Simulation summary

DFT (PBEsol) run on orthorhombic cadmium chloride (CdCl2) (space group No. 58), cell parameters taken from CaCl2 (remark: doubtful: a control may not isolate what it is meant to, or may not be quite as described) finished: average of the 6 shortest interatomic distances from the Cd site = 2.709 Å